Computed values

Within DFT (PBEsol), a sheet of AlSb is found to have a lowest zone-centre optic mode frequency (negative when imaginary) of -27.42 1/cm.